{"formula": "SrHfSn2O6", "sg": "F-43m", "xc": "GGA-PBEsol", "remark": "doubtful", "harmonic average of the effective mass of holes over crystal directions [m0]": 1.013}
{"formula": "BaAl2O4", "sg": "P6322", "case": "+2.4% biaxial strain in the (0001) plane", "xc": "HSE06+BSE", "n(589 nm) with excitonic effects": 1.786, "experiment": "unstrained BaAl2O4 (P63): refractive index 1.683 (at 589 nm)"}
{"formula": "ScCaNaF6", "sg": "P3", "xc": "GGA-PBEsol", "E_f [eV atom⁻¹]": -3.68}
{"formula": "MoPt3Si5", "sg": "P3m1", "xc": "PBEsol+DMFT", "largest long-lived d-shell local moment in the paramagnetic state [μ_B]": 0.345, "largest instantaneous d-shell moment m_inst [μ_B]": 1.847, "quasiparticle mass enhancement": 1.141}
{"formula": "Zn6IrEuBa", "sg": "P3m1", "xc": "GGA-PBEsol", "theoretical density [g/cc]": 8.414, "mean NN distance [Å]": 2.713, "lattice parameter a [Å]": 5.799, "unit cell dimension c [Å]": 5.921, "average Eu-site bond length (18 nearest neighbors) [Å]": 3.359}
{"formula": "Ge5STe4", "sg": "R-3m", "xc": "AM05", "E_f [eV atom⁻¹]": -0.08}
{"formula": "Zn2HgMgTeSe3", "sg": "Cc", "xc": "HSE", "cell volume per atom [Å³ per atom]": 26.8}
{"formula": "Ga2Au5Ca", "sg": "Immm", "xc": "GGA-PBEsol", "DOS within ~0.2 eV of E_F [states/eV per atom]": 0.383}
{"formula": "Bi2GaZr3Hf3", "sg": "P-62m", "xc": "LAK", "DOS within ~0.2 eV of E_F [states/eV per atom]": 0.344}
{"formula": "TiPbC2", "sg": "P3m1", "case": "on the lattice of GePbC2", "xc": "DFT-LDA", "DOS within ~0.4 eV of E_F [states/eV per atom]": 0.263}
{"formula": "Sc2Fe2CoAl", "sg": "C2/m", "case": "+2% biaxial strain in the (100) plane, other dimensions held", "xc": "r²SCAN", "magnetic moment per atom [μB/atom]": 0.67}
{"formula": "Al2SrS4", "sg": "I422", "xc": "GGA-PBEsol", "CBM effective mass [m0]": 0.45}